Simulation summary

DD-r2SCANH with spin-orbit coupling run on Ba2CaO2I2 [I4/mmm] finished: calculated electronic band gap = 5.47 eV